First-principles data

Calculations on the gas-phase fragmentation of the rearranged SiHBrI2⁺ cation to SiBrI2⁺ and atomic hydrogen with ωB97M-V//ωB97X-D3(BJ) (remark: not checked against measurements) yield a ΔE_diss(0 K) of 1.60 eV.